Calculated properties

## ferruccite (sodium tetrafluoroborate), (0 0 1) facet, slab thickness = 10.3 Å
PBEsol results
ionization potential (IP): 9.22 eV

## Mg2H2O3 [P-3m1], sheet, 1 layer
LDA results
ionization potential (IP): 3.93 eV

## Cu2ZrWO6 [R-3], (11-20) surface, 10.4 Å film
PBEsol results
ionization potential (IP): 5.67 eV

## TiSiC2 [P3m1], (11-20) surface, 8.1 Å film
PBEsol results
ionization potential (IP): 4.38 eV

## KAlF4 [I-4m2], (100) surface, 14.6 Å film
r2SCAN+rVV10 results
ionization potential (IP): 9.42 eV

## (11-20) trigonal Al2PSb surface [P3m1], slab thickness = 6.1 Å
HSE06@PBE results
ionization potential (IP): 5.47 eV

## germanium telluride, (11-20)-oriented slab, slab thickness of about 10 Å
r2SCAN results
ionization potential (IP): 4.86 eV

## (11-20) rhombohedral magnesium silicon nitride surface [R-3m], slab thickness = 5.7 Å
PBEsol results
ionization potential (IP): 4.68 eV

## karrooite (magnesium dititanate), (0 0 1) facet, slab thickness = 10.0 Å
r2SCAN results
ionization potential (IP): 6.35 eV

## (11-20) CuPt-ordered InGaSb2 surface, slab thickness = 4.4 Å
PBEsol results
ionization potential (IP): 4.71 eV

## InGaPSb [R3m], (11-20) surface, 6.4 Å film
PBE results
ionization potential (IP): 4.88 eV

## (1 1 0) thortveitite-type cadmium pyrovanadate surface, slab thickness = 5.5 Å
PBE results
ionization potential (IP): 7.25 eV